DFT results

[DFT (PBEsol)] Br2 Cl1 Rb1 Tl2 [No. 8]: volume = 35.3 Å³/atom
[SevenNet-0 (machine-learned potential)] Pt4 S4 Se6 Ti1 [No. 156], neutral platinum antisite on the selenium site (site 3 of 6), 45-atom cell, μ_i = μ_i(pure element) (remark: doubtful: it includes the strain energy of another functional's geometry): formation energy = 0.86 eV